Computed values

amorphous 3:1:2 indium-gallium-zinc oxide, O atom (bonded to 3 In and 1 Zn; 3.90 Å from the defect) at an O vacancy holding two H (charge 0; as two H on metals; the missing O was bonded to 2 In and 1 Ga; nearest metals Ga at 1.8 Å, In at 2.1 Å, In at 2.4 Å, Ga at 3.4 Å and Zn at 3.5 Å) by DFT (r2SCAN) (remark: not checked against measurements; a learned potential made the glass; with the core hole its sign may differ) => initial-state O 1s binding-energy shift (relative to its element's mean in the defect-free film) -0.16 eV, initial-state O 1s binding-energy shift (relative to the same atom without the defect) -0.02 eV
C in place of one Ti atom 4.2 Å below the TiN(100) surface, C displaced from the lattice site after relaxation by RPBE on rescaled rev-vdW-DF2 geometries (remark: the same calculation in rev-vdW-DF2 missed its lab check on pure metals; run without spin, though it may be magnetic) => substitution energy (C taken from gaseous CH4 minus 2 H2, Ti returned to solid Ti) 8.18 eV
initially bare Al(111), after adsorbing 7.3 N per nm², 0.83 nm² cell by rev-vdW-DF2//r2SCAN+rVV10 (remark: a rebuilt layer, which a real surface needn't reach; r2SCAN+rVV10 missed its lab check on level shifts) => work function 4.25 eV, change in work function from the unmodified surface 0.01 eV
Al₃Sc(111)/SiO₂(0001) coincidence interface (α-quartz, O-terminated), Sc on Al site, antisite substitution for Al at a distance of 0.2 Å from the interface plane, one antisite per 0.87 nm², 3:4 surface-cell coincidence, 30° rotation, strain on SiO₂ 1.7% and 1.7% by DFT (r2SCAN) (remark: not checked against measurements; an idealized interface, with no sites tried inside the SiO2; the partner has distorted; a lower structure may exist; the antisite atom relaxes over 1 Å off that site) => segregation energy from a substitutional site in bulk Al3Sc (negative if bound) -1.00 eV
Ga single atom + V_S(top) + V_S(bottom), nearest pair, in free-standing 1T-PtS₂ monolayer, adsorbed state, 46-atom supercell of the sheet by HSE06+rVV10 on r2SCAN+rVV10 geometries => highest filled level relative to the vacuum (on the atom's side) -6.09 eV, lowest empty level relative to the vacuum (on the atom's side) -4.96 eV
acid dissociation [Nb(C₆H₆O₇)(OH)₃] ⇌ [Nb(C₆H₅O₇)(OH)₃]⁻ + H⁺ in water, ligand, in any protonation state: citrate by PBE0-D3(BJ)/SMD//B3LYP-D4 with no outer waters and a literature proton hydration energy (remark: the same calculation in ωB97M-V/SMD missed its lab check; the method's mean absolute error on like measurements is 4.1 log units) => pKa at 25 °C -0.3
bare tungsten(110), reaction Hf(MeCp)2Me(OMe) → Hf(MeCp)2(OMe)* + Me* (Hf(MeCp)2Me(OMe) = methoxo(methyl)bis(methylcyclopentadienyl)hafnium) at a full inhibitor layer of butylphosphonic acid (bound by BuPO3H2 → PC4H10O3* + ½ H2; 5.4 per nm²), less one molecule per cell,, A = 1.48 nm², P = 10 Pa by transition-state theory on optB88-vdW//r2SCAN+rVV10 (remark: not checked against measurements; from a constrained structure, not a true saddle; the inhibitors move aside, over an unknown barrier; the reference layer relaxed to a lower form; with estimated vibrations) => log10 of the rate constant of the reaction from the adsorbed state in s⁻¹ (250 °C) -52.3
gas-phase dissociative ionization e⁻ + CoCp(C2H4) → Co(C2H4) + Cp⁺ + 2 e⁻ by r2SCAN-D4//ωB97X-D3(BJ) (remark: not checked against measurements; a ground state's spin is unsure) => thermochemical threshold energy at 0 K 12.17 eV